Calculated properties

crystal, space group, case, functional, remark, electron effective mass m* [mₑ]
Pb2ZnF6, I4/mmm, under 5 GPa, rVV10, -, 0.86
ordered In0.5Sc0.5N, P3m1, -, DFT-LDA, -, 0.21
ordered W0.5Mo0.5O3, Fm-3m, -, rSCAN, doubtful, 0.22
ordered Sr0.5Ca0.5O, Pnma, -, GGA-PBEsol, -, 0.40
AuScO2, R-3m, -, DFT-LDA, -, 0.31
ZrSn3C4, P-43m, -, r²SCAN, doubtful: the result may have an error that comes from the set-up or the analysis, 0.46
In3Al3P2As4, Cm, -, GGA-PBEsol, -, 0.07
Pb6SeTe5, C2/m, +1.2% biaxial strain in the (100) plane, GGA-PBE, -, 0.14
GaAl6PAs6, Imm2, "[010], [100] shear strain component = +1.5%", GGA-PBE, doubtful, 0.36
ordered In0.5Ga0.5Se, P3m1, ε_biax = +0.75% in the (0001) plane, optB88-vdW, -, 0.08
La2ScYO6, P4/mmm, -, GGA-PBEsol, -, 0.71
SrSnO2, P4mm, -, DFT-LDA, -, 0.41
Mg3CdZn2O6, Pm, -, GGA-PBE, -, 0.23
CaGeMoO6, P312, in the unit cell of SrGeMoO6, GGA-PBE, -, 0.81
ordered Hg0.2Zn0.8S, R3m, -, WC, -, 0.12
ordered TiS0.5Se1.5, -, "atomically thin sheet, in the unit cell of Sn2SSe3", rev-vdW-DF2, doubtful, 1.15
barium peroxide, Pnma, under 3 GPa, r²SCAN, doubtful, 1.97
Hg2CrO4, C2/c, -, r²SCAN+rVV10, -, 0.74
ordered Ge1.5Si1.5N4, Pm, -, rev-vdW-DF2, -, 0.37
Ga2AlN3, Imm2, -, GGA-PBEsol, -, 0.21
Sr2PbTiO6, I4/m, -, DFT-LDA, -, 0.39
ordered GeSn1.5Si0.5N4, Pm, ε_biax = -0.75% in the (100) plane, r²SCAN, -, 0.22
NaAgS, I4/mmm, -, GGA-PBE, -, 0.44
ordered Ge0.25Si0.75O2, Cmmm, "under biaxial strain of +2.4% in the (001) plane, other dimensions fixed", GGA-PBE, -, 0.37
Sr2BiAsO6, I4/m, ε_biax = -1.5% in the (001) plane, GGA-PBE, -, 0.47
ordered Sc0.25Ga0.375Al0.375N, Pm, -, GGA-PBE, -, 0.27
HfSi3O8, P2, ε_biax = -0.75% in the (001) plane, DFT-LDA, -, 0.86
Ga3Al5N8, Cm, -, GGA-PBE, -, 0.27
ordered MgGe0.5Sn0.5O3, Cc, ε_biax = +1.5% in the (100) plane, r²SCAN+D3(BJ), -, 0.39
MoSSe, Cm, "under biaxial strain of +1.5% in the (100) plane, other dimensions fixed", GFN1-xTB (tight binding), doubtful: it relaxed to a cell whose proportions differ from the given one's by over 8%, 0.83
Al2B4N3P3, Amm2, -, r²SCAN+rVV10, -, 0.64
ordered W0.75Mo0.25Se2, Imm2, ε_biax = -0.5% in the (001) plane, GFN1-xTB (tight binding), doubtful, 0.69